Calculated properties

Crystal	Symmetry	System	Functional	Remark	Lowest optical phonon at the zone centre (negative if imaginary) [cm⁻¹]
Sr$_{3}$Ni$_{2}$O$_{5}$	#71	-	rigid-ion Morse (force field)	doubtful: it relaxed to a cell whose proportions differ from the given one's by over 8%	53.44
NiCu2Al	F-43m	at 6 GPa	r²SCAN	-	192.3